KLiGe2 (Imm2) by PET-MAD-S 1.6 (machine-learned potential) (remark: doubtful: it relaxed to a cell whose proportions differ from the given one's by over 8%) → heat of formation 0.08 eV/atom
HoFe4Bi12 (Immm) by DFT-PBE → heat of formation 0.11 eV/atom
trigonal CoAg2Al (P3m1) by PET-OMat-S (machine-learned potential) → heat of formation 0.04 eV/atom
orthorhombic Al3P2As (Imm2) by DFT-PBEsol → heat of formation -0.53 eV/atom